Simulation summary

## InGa5P6 (space group P-4m2), neutral gallium-site vacancy (V_Ga) (site 1 of 3), calculated in a cell of 24 atoms
r2SCAN meta-GGA results
mean radial displacement of the defect's first coordination shell (positive outward): -0.039 Å
displacement d_max of the most displaced host atom: 0.085 Å

## YNiP (space group P63/mmc), neutral Ni-on-Y antisite (site 1 of 2), 36-atom cell
r2SCAN meta-GGA results
mean radial displacement of the defect's first coordination shell (positive outward): -0.037 Å
displacement d_max of the most displaced host atom: 0.130 Å